First-principles data

LuHOSe [P21/m]
functional: r2SCAN
mean distance from the Lu site to its 3 nearest neighbours: 2.302 Å